Calculated properties

With GGA-PBEsol, we obtain for diffusion of the pair of substitutional Cl and a vacancy on N sites along the (10-12) twin boundary in WC-type TaN (remark: not checked against measurements; not relaxed in its magnetic state) a segregation energy from the same defect in bulk TaN (negative if bound) of -4.35 eV.